First-principles data

crystal & case & method & remark & Pt-H bond length (min) [Å] & d$_{max}$(Pt–H) [Å] & shortest Pt–Pt bond length [Å] & largest bond length d(Pt–Pt) [Å] \\
\hline
clean Pt(111) & surface Pt atom (bonded to 2 H and 9 Pt; 0.1 Å above the adsorbate-free surface's top heavy atom) beside reacted SiH4 (split into SiH (on Pt) and 3 × H (on Pt)), coverage 0.94 per nm² & r2SCAN+rVV10 & other products may be lower & 1.86 & 1.87 & 2.73 & 2.87 \\